Calculated properties

NO<sub>3</sub>Cl in No. 36
functional: r²SCAN+D4
ΔH<sub>f</sub>: -0.11 eV/atom

LiEu<sub>2</sub>AlO<sub>4</sub> in No. 11
functional: DFT (PBE)
ΔH<sub>f</sub>: -2.68 eV/atom

YZnAlSi2 in P3m1
functional: r2SCAN meta-GGA
ΔH<sub>f</sub>: -0.42 eV/atom

SrZrN<sub>2</sub> in No. 166
functional: r2SCAN meta-GGA
ΔH<sub>f</sub>: -1.56 eV/atom